a-SiO2 with OH coverage of 4.1 nm⁻², O atom (in a molecule with no bond to the surface; bonded to P; accepting 2 H bonds from O) of intact adsorbed BuPO3H2, surface coverage 0.69 nm⁻² / r2SCAN on r2SCAN+rVV10 geometries (remark: one small patch, and a learned potential made the glass; the surface is metastable, as it has a lower form) / ground-state q_Bader(O) -1.50 e / Bader atomic charge q(O) in the core-hole final state, hole charge counted -0.84 e / adsorbate's uptake of Bader electrons in response to core ionisation (overstates the charge transfer) 0.10